formula & symmetry & theory & average DOS within approximately ±0.2 eV of the Fermi level [states/eV per atom] \\
\hline
La1 Pd1 Pt2 Si2 & P$\bar{3}$m1 & AM05 & 0.456 \\